Computed values

monoclinic Au3NbSSe2Te in Cm was studied in revTPSS (remark: doubtful: it includes the strain energy of another functional's geometry), where its alloy formation enthalpy from the R3m parent compounds Au3NbSe3Te and Au3NbS3Te equals -1.342 meV/atom.